Computed values

rev-vdW-DF2//r2SCAN+rVV10 run on clean copper (111) surface, full inhibitor layer of benzotriazole (bound by benzotriazole → C6H4N3* + ½ H2), 4.7 molecules per nm² in a 1.48 nm² surface cell (remark: r2SCAN+rVV10 missed its lab check on layers' densities and losses) finished: mean reaction energy per molecule = -0.91 eV, reaction energy for re-adsorption of the most weakly bound molecule = -0.62 eV
scalar-relativistic MP2 run on isolated neutral Be–Ag atom pair, lowest state found, impact parameter b = 0, vs. Ecm (remark: not checked against measurements) finished: distance of closest approach at 1000 eV = 0.3602 Å, distance of closest approach at 3000 eV = 0.2233 Å
LAK on r2SCAN geometries run on amorphous InGaZnO4 of low density (5.24 g/cm³), O atom (bonded to 1 In, 1 Ga and 1 Zn at 1.83 to 2.14 Å), defect-free, quenched sample 3 (remark: such values missed their lab check; a learned potential made the glass) finished: ¹⁷O quadrupolar coupling constant C_Q = 4.29 MHz
r2SCAN+rVV10 run on lone Zr atom on a free-standing graphene membrane with a 21.8° tilt grain boundary consisting of pentagons and heptagons, adsorbed state, relaxed (remark: this method missed its lab check) finished: normal distance to the central plane of the 2D layer = 1.65 Å
RPBE//r2SCAN+rVV10 run on fluorine-terminated m-ZrO2(-111) with a F surface density of 18.0 nm⁻², ligand transfer F* + Sn(acac)2 → acac* + SnF(acac), which hands acac to a top Zr atom (originally bonded to 5 F and 3 O), 1.33 nm² slab cell (remark: r2SCAN+rVV10 missed its lab check on barriers; a lower path may exist; the saddle covers only part of the step; the starting site has a lower form; the surface is metastable, as it has a lower form) finished: ΔE‡ relative to the adsorbed state = 0.31 eV, transition-state energy vs. reactants at infinite separation = 1.09 eV, reverse activation barrier relative to the adsorbed products = 1.89 eV, overall activation energy with desorption included, taken as the largest climb from any state to a later one = 1.09 eV
r2SCAN+rVV10 run on otherwise hydrogen-terminated 4H-SiC(000-1) surface with steps one bilayer high, reaction Cl* + H* → HCl(g) (recombinative desorption) at an atom of a step's edge and the lower terrace's nearest (Si-Cl and C-H), in-plane supercell area 2.62 nm² (remark: the saddle may be that of another motion) finished: TS distance between the Cl and H atoms that become bonded = 1.31 Å, R(C-H) in the transition-state geometry, bond broken = 2.66 Å, R(Si-Cl) in the transition-state geometry, bond broken = 3.97 Å, lower bound on ν‡ (imaginary mode, absolute value) = 243 cm-1
r2SCAN on r2SCAN+rVV10 geometries run on SiO2 (amorphous, 4.1 surface OH per nm²), F atom (in FXe; bonded to Xe) of reacted XeF2 (split into FXe (on O) and F (on Si)), adsorbate coverage of 0.69 per nm² (remark: one small patch, and a learned potential made the glass; the surface is metastable, as it has a lower form; other products may be lower) finished: ground-state QTAIM charge of F = -0.59 e
rev-vdW-DF2 run on N2 adsorbed on Si-precovered Mo(110) with 16.9 Si atoms per nm², slab cell with a surface area of 1.12 nm² finished: d(N–N) in the adsorbate = 1.10 Å
r2SCAN on HSE06 geometries run on diamond cubic Si, interstitial Sc atom, charge +2, spin 1/2, about C3v symmetry, nucleus: Si with 4 Si at 2.35 Å, 5.97 Å from the atom with the most spin, mean of 3 alike finished: spin density integrated over the atom's Voronoi cell = 0.006 electrons
r2SCAN+rVV10 run on Al,Si-codoped m-Hf0.5Zr0.5O2 (P21/c), 12.5% Al and 6.25% Si per cation site, compensating V_O on 3.12% of O sites, 0 GPa, Hf13Zr13Al4Si2O62 quasirandom supercell, single configuration (remark: not checked against measurements) finished: min(apc, bpc, cpc) = 5.069 Å, intermediate edge length of the pseudocubic cell = 5.108 Å, longest edge of the pseudocubic cell = 5.320 Å
RPBE on rescaled PBEsol geometries run on Ir (354) surface (space group No. 225), non-reconstructed, misoriented from the (111) plane (remark: not checked against measurements) finished: surface energy γ = 2.37 J/m^2
PBE0-D3(BJ)//ωB97X-D3(BJ) run on gas-phase ion-pair formation e⁻ + MoO2Cl(NMe2) → MoO2Cl⁻ + NMe2⁺ + e⁻ (remark: not checked against measurements; a ground state's spin is unsure; the ion is taken intact, though it has a lower isomer) finished: thermochemical onset at 0 K = 9.82 eV
optB88-vdW//r2SCAN+rVV10 run on clean tungsten (110) surface, reaction [C2H5S]* + HfCl4 → Cl* + [C2H5S]HfCl3 at a full inhibitor layer of diethyl disulfide (bound by Et2S2 → 2 C2H5S*; 2.7 per nm²), in-plane cell area 1.48 nm² (remark: not checked against measurements; from a constrained structure, not a true saddle) finished: ETS − E(separated reactants) = 0.11 eV, ΔE‡ (from the adsorbed state) = 0.73 eV
r2SCAN+rVV10//rev-vdW-DF2 run on reaction CoCp(CO)2* + H* → Co(CO)2* + CpH* on Si-terminated CoSi2(111) (remark: this method puts whole depositions too far uphill) finished: reaction energy with each species adsorbed separately = -1.08 eV
r2SCAN with half a core hole run on Ga2O3 in the amorphous phase, O atom (neighbours Ga at 1.85 Å (which has 4 O), Ga at 1.85 Å (4 O), Ga at 1.93 Å (5 O)), quenched, defect-free, sample ID 3, 1 eV broadening applied, energy calibrant: measured ZnO peak (remark: not checked against measurements; a learned potential made the glass) finished: O K-edge XAS peak cross-section (1st of 4 peaks) = 1.04 Mb, X-ray absorption cross-section σ at the 2nd of 4 O K-edge peaks = 1.17 Mb, σ_abs at the 3rd of 4 O K-edge peaks = 1.17 Mb, photoabsorption cross-section σ at O K-edge peak 4 of 4 = 0.69 Mb
rev-vdW-DF2//r2SCAN+rVV10 run on initially bare Ru(0001), after adsorbing 5.3 H per nm², reaction 1/2 H2(g) → H(surface), 0.76 nm² cell (remark: r2SCAN+rVV10 missed its lab check) finished: coverage-averaged reaction energy, 0 → this coverage = -0.60 eV, mean reaction energy between 4.0 nm⁻² and this coverage = -0.57 eV
r2SCAN-D4/SMD//B3LYP-D4 run on two-HF pathway for Si–N cleavage of the silicon nitride model cluster SiF3-N(SiH3)2 in water, 3 additional explicit water molecules, 1 M preassociated etchant, associative pathway (remark: this method missed its lab check; the change with temperature is unreliable; ωB97M-V's Si-N barriers are far below those from measured etch rates) finished: log10 k (Eyring, per bond, k in s⁻¹, 80 °C, 1 M preassociated etchant) = 6.4
LAK on r2SCAN geometries run on amorphous In-Ga-Zn oxide (In:Ga:Zn = 2:2:1), O atom (bonded to 2 In, 1 Ga and 1 Zn; to 1 In, 1 Ga and 2 Zn without the defect; 3.22 Å from the defect) at interstitial H (charge +1; as a hydroxyl; nearest metals In at 2.5 Å, In at 2.7 Å, In at 2.7 Å, In at 2.7 Å and Zn at 2.7 Å) (remark: such values missed their lab check; a learned potential made the glass; includes a lasting rearrangement of the glass) finished: ¹⁷O quadrupolar coupling constant C_Q = -3.02 MHz
r2SCAN ΔSCF on r2SCAN+rVV10 geometries run on bare (0001) β-Si3N4, O atom (in C2H5O; bonded to C, and to Si of the surface) of reacted EtOH (split into C2H5O (on Si) and H (on N)), adsorbate coverage of 0.67 per nm² (remark: not checked against measurements; the surface is metastable, as it has a lower form; other products may be lower) finished: core-level O 1s binding-energy shift (relative to O bonded to H and C in gaseous EtOH) = -1.67 eV, initial-state part of the O 1s shift (relative to O bonded to H and C in gaseous EtOH) = 0.41 eV, final-state (screening) part of the O 1s shift (relative to O bonded to H and C in gaseous EtOH) = -2.08 eV
RPBE-D3//r2SCAN+rVV10 run on HfI4 adsorbed on the fluorinated α-Al2O3(0001) surface with a bridging F density of 15.3 nm⁻², intact molecule, surface coverage 0.73 nm^-2 (remark: not checked against measurements) finished: adsorption energy E_ads (negative = exothermic) = -0.54 eV
RPBE//rev-vdW-DF2 run on (CH3)3CNH adsorbed on Si-terminated hexagonal MoSi2(10-11) (remark: the same calculation in rev-vdW-DF2 missed its lab check) finished: reaction energy to form it from the gases CH4, NH3 and H2 = 3.12 eV
r2SCAN + Boltzmann transport with a constant relaxation time run on Ga4Ca (space group No. 139), r2SCAN-optimized geometry (remark: this method missed its lab check on Hall coefficients for a constant mean free path; so anisotropic that a polycrystal's value can lie far from the mean) finished: ordinary Hall effect (OHE) coefficient in a weak a-axis magnetic field at 295 K (negative for electrons) = 1.78 ×10⁻¹⁰ m³/C, 295 K low-field ordinary Hall coefficient (B along c, electrons negative, holes positive) = 4.81 ×10⁻¹⁰ m³/C, directionally averaged low-field Hall coefficient R0 at T = 295 K = 2.79 ×10⁻¹⁰ m³/C
r²SCAN run on VSi2 (space group P6222), free-standing 0.35 nm thick (10-10) film, 5 atomic layers, both faces Si-terminated and cut 0.64 Å above the next Si layer (remark: magnetic here, unlike the bulk, perhaps spuriously; functionals differ widely on its moments) finished: density of states at the Fermi level = 0.446 states/(eV atom)
rev-vdW-DF2//r2SCAN+rVV10 run on hexafluoroacetylacetone (enol) adsorbed on hydroxylated monoclinic HfO2(-111), with 2.3 terminal OH and 2.3 bridging OH per nm², intact molecule, surface coverage 0.76 nm^-2 (remark: not checked against measurements; at best metastable, as a reacted form is lower in r2SCAN+rVV10; a bond of the surface opens) finished: adsorption energy E_ads (negative = exothermic) = -1.26 eV
r2SCAN+rVV10 run on clean platinum (111) surface, reaction RuCp2 → Ru(C5H5)* + C5H5* (RuCp2 = bis(cyclopentadienyl)ruthenium), in-plane cell area 1.07 nm² (remark: its electronic state is in doubt) finished: Ru-C interatomic distance at the TS geometry (min. of 5 bonds broken in the reaction) = 2.46 Å, longest ruthenium–carbon distance in the transition state among the 5 such bonds broken in the reaction = 4.67 Å, lower limit on the imaginary-mode wavenumber at the TS = 200 cm-1
r2SCAN+rVV10 run on Al single atom on a free-standing 1H-MoTe2 monolayer with a single O-for-Te substitution in the top Te layer (remark: this method missed its lab check) finished: binding energy at the global-minimum site with respect to the free atom, positive if bound = 2.71 eV, transition-state energy relative to the isolated atom, for passage through the sheet = -0.31 eV, ΔE at the most stable site vs. bulk Al = 1.02 eV, energy at the through-sheet saddle point with respect to bulk aluminum = 3.42 eV, energy of the most strongly bound site measured from the adatom state on the pristine sheet = -1.25 eV, energy relative to an adatom on the pristine sheet at the transition state for passing through = 1.15 eV
rev-vdW-DF2 run on Al–CH3 scission step Al[MeC(NMe)2](CH3)* → Al[MeC(NMe)2]* + CH3* on RhAl(110) (Al/Rh-terminated), Me-amd: N,N'-dimethylacetamidinate (remark: this method puts whole depositions too far uphill) finished: reaction energy with each species adsorbed separately = 0.07 eV
binary-encounter-Bethe (BEB) theory on Hartree-Fock orbitals with an ωB97M-V threshold run on gaseous SiH3(Me-amd), name: (N,N'-dimethylacetamidinato)silane (remark: not checked against measurements) finished: total ionisation cross section σ_ion for 10 eV electrons = 0.323 Å², total ionisation cross section σ_ion for 12 eV electrons = 0.814 Å², total ionisation cross section σ_ion for 15 eV electrons = 2.30 Å², total ionisation cross section σ_ion for 20 eV electrons = 6.06 Å², total ionisation cross section σ_ion for 30 eV electrons = 12.0 Å², total ionisation cross section σ_ion for 50 eV electrons = 16.9 Å²
r²SCAN run on Pca2₁ ZrO2:N (3.12% anion-site substitution, 1.56% of O sites vacant for charge compensation), Zr32O61N2 supercell, +2% biaxial strain in the (001) film plane, monodomain, long axis in direction 1 and fluorite-referenced polarization in direction 3 (remark: not checked against measurements) finished: elastic constant C44 = 76 GPa, elastic constant C55 = 59 GPa, elastic constant C66 = 88 GPa
r2SCAN on HSE06 geometries run on Si2N2O (space group No. 36), nitrogen–silicon divacancy, charge 0, spin 1/2, about C1 symmetry, nucleus: O with 2 Si at 1.66 Å, 3.0 Å from the atom with the most spin finished: quadrupolar coupling constant χ of oxygen-17 = -5.39 MHz, spin density integrated over the atom's Voronoi cell = 0.013 electrons
ωB97M-V//ωB97X-D3(BJ) run on gaseous RuH(PF3)2, name: hydridobis(trifluorophosphine)ruthenium finished: change in cation energy upon geometry optimization from the neutral structure = -0.66 eV, change in anion energy upon geometry optimization from the neutral structure = -0.65 eV
HSE06 run on wurtzite GaN, defect pair of a substitutional O impurity at the N site and a Ga vacancy, charge +1, spin 3/2, about Cs symmetry, nucleus: Ga with 4 N at 1.93 to 1.94 Å, 1.94 Å from the atom with the most spin, mean of 2 alike (remark: a state with opposed spins is lower; the ground state is unsure; the isotropic part lacks core polarization) finished: ⁶⁹Ga A-tensor eigenvalue of least magnitude = -30.6 MHz, middle principal value of A(⁶⁹Ga) by magnitude = -33.3 MHz, principal value of A(⁶⁹Ga) with the greatest magnitude = -34.3 MHz